{"formula": "Cr₂MoFe", "sg": "Fm3̄m, cubic", "xc": "r2SCAN-L", "remark": "not the ground state", "calculated band-gap energy [eV]": 0.0}
{"formula": "Co₄P₄Se₃S", "sg": "R3, rhombohedral", "xc": "LDA+U", "remark": "doubtful", "orientationally averaged effective hole mass (harmonic average) [m₀]": 0.325}
{"formula": "MgAl2SeS3", "sg": "Cm", "xc": "r²SCAN", "formation energy per atom [eV atom⁻¹]": -1.3}
{"formula": "IrRu", "sg": "C2/m, monoclinic", "xc": "r²SCAN", "average nearest-neighbor distance around Ru (CN = 12) [Å]": 2.695, "average nearest-neighbor distance around Ir (CN = 12) [Å]": 2.697}
{"formula": "MgZn₅O₆", "sg": "P31m, trigonal", "xc": "GGA-PBEsol", "effective mass of electrons [m₀]": 0.19}
{"formula": "AlBN₂", "sg": "Pmn2₁, orthorhombic", "case": "at a pressure of 8 GPa", "xc": "r²SCAN", "cell volume per atom [Å3/atom]": 8}
{"formula": "InCu₂Sn₄", "sg": "R3̄m, rhombohedral", "case": "(112̄0) in-plane biaxial strain of +2%", "xc": "r²SCAN", "unit-cell edge length c [Å]": 28.45, "volumetric mass density [g/cc]": 7.262, "average nearest-neighbour interatomic distance [Å]": 2.757, "minimum distance from In to its nearest neighbors [Å]": 2.847, "maximum first-shell In–neighbour separation r_max [Å]": 3.162, "relative change in the (112̄0) interplanar spacing [%]": -2.001}
{"formula": "AcScWO₆", "sg": "P312, trigonal", "xc": "r2SCAN+D3(BJ)", "effective mass of electrons [m₀]": 2.25}
{"formula": "HfZrGe2O8", "sg": "Cm", "case": "at 15 GPa", "xc": "optB88-vdW", "calculated band-gap energy [eV]": 3.9}
{"formula": "In₄P₂AsSb", "sg": "P3m1, trigonal", "case": "(0001) in-plane biaxial strain of -3%", "xc": "GGA-PBEsol", "elastic strain energy [meV per atom]": 19.10, "⟨σ∥⟩ (tension positive) [GPa]": -3.711}
{"formula": "Ru₅Pt", "sg": "P6̄m2, hexagonal", "xc": "HSE", "calculated band-gap energy [eV]": 0.0}
{"formula": "Y₃Fe₂Zn", "sg": "P4/mmm, tetragonal", "xc": "PBEsol+DMFT", "largest persistent d-electron local moment in the paramagnet [μB]": 1.913, "maximum short-time (τ = 0) d-shell moment [μB]": 2.388, "quasiparticle mass enhancement": 3.940}
{"formula": "TiRuFeGe", "sg": "F4̄3m, cubic", "case": "+3% strain along the [001] axis, no transverse cell relaxation", "xc": "HISS", "calculated smallest direct gap [eV]": 1.958, "elastic strain energy [meV per atom]": 14.89, "uniaxial stress σ (positive in tension) [GPa]": 12.11}
{"formula": "LiNbIrGa", "sg": "F4̄3m, cubic", "xc": "GGA-PBEsol", "softest optical mode frequency at q = 0 (negative if unstable) [1/cm]": 184.8, "ne − no": 0.000}
{"formula": "Mn2CoIn", "sg": "P4mm", "xc": "PBEsol+SOC", "average DOS within approximately ±0.2 eV of the Fermi level [states/eV per atom]": 0.802, "maximum local spin moment [μB]": 3.263, "maximum absolute local orbital moment [μB]": 0.065}
{"formula": "AgCd₂InS₄", "sg": "I4̄2m, tetragonal", "case": "fixed AgZn₂InS₄ cell", "xc": "HSE", "calculated band-gap energy [eV]": 2.0}